TiMn₃O₈ (R3̄m) was studied in r²SCAN+U+rVV10, where its electron effective mass in the ab plane equals 1.1 m_e. Within r²SCAN, NbLiO₃ (P4mm) is found to have an electron effective mass in the ab plane of 0.37 m_e. InBa₃Se₄Cl (I4/mcm) was studied in r²SCAN+rVV10, where its electron effective mass in the ab plane equals 0.53 m_e and its electron effective mass along the c axis equals 0.47 m_e. Within r²SCAN, AgCaF₅ (P1̄) is found to have an electron effective mass along [110] of 1.5 m_e and an electron effective mass along [11̄0] of 20 m_e.